Calculated properties

Within r2SCAN+rVV10, a shorted capacitor of wurtzite Ga0.67Sc0.33N (0001) between CoAl(110) electrodes (8 cation planes thick, ordered alloy with zigzag chains of the rarer cation, CsCl-type CoAl strained to fit the film, abrupt single-domain model, planes counted from the interface that the polarization points away from) (remark: not checked against measurements; the electrode is strained by up to 6.6%) is found to have an out-of-plane polar cation–anion displacement δz in cation plane 1 of 0.65 Å, an out-of-plane polar cation–anion displacement δz in cation plane 2 of 0.60 Å, an out-of-plane polar cation–anion displacement δz in cation plane 3 of 0.60 Å, an out-of-plane polar cation–anion displacement δz in cation plane 4 of 0.60 Å, an out-of-plane polar cation–anion displacement δz in cation plane 5 of 0.60 Å and an out-of-plane polar cation–anion displacement δz in cation plane 6 of 0.60 Å.
Within r2SCAN+rVV10, (0001)-oriented wurtzite Al₀.₈₆B₀.₁₄N between short-circuited (110)-oriented WSi₂ electrodes (8 cation planes thick, ordered alloy with zigzag chains of the rarer cation, tetragonal WSi2 strained to fit the film, single domain, planes counted from the interface that the polarization points away from) (remark: not checked against measurements; an interface reacted) is found to have an out-of-plane polar cation–anion displacement δz in cation plane 1 of 0.59 Å, an out-of-plane polar cation–anion displacement δz in cation plane 2 of 0.54 Å, an out-of-plane polar cation–anion displacement δz in cation plane 3 of 0.55 Å, an out-of-plane polar cation–anion displacement δz in cation plane 4 of 0.55 Å, an out-of-plane polar cation–anion displacement δz in cation plane 5 of 0.55 Å and an out-of-plane polar cation–anion displacement δz in cation plane 6 of 0.55 Å.
a shorted capacitor of polar (Pca21) Hf0.5Zr0.5O2 (111) between Rh(111) electrodes (6 cation planes thick, ordered alloy, fcc Rh strained to fit the film, abrupt single-domain model, polarization counted from cubic fluorite, with 1 O added for each outermost cation at its top interface, polarized away from the top interface, planes counted from the interface that the polarization points away from) was studied in r2SCAN+rVV10 (remark: not checked against measurements), where its out-of-plane polar cation–anion displacement δz in cation plane 1 equals 0.20 Å, its out-of-plane polar cation–anion displacement δz in cation plane 2 equals 0.12 Å, its out-of-plane polar cation–anion displacement δz in cation plane 3 equals 0.13 Å, its out-of-plane polar cation–anion displacement δz in cation plane 4 equals 0.14 Å, its out-of-plane polar cation–anion displacement δz in cation plane 5 equals 0.13 Å and its out-of-plane polar cation–anion displacement δz in cation plane 6 equals 0.18 Å.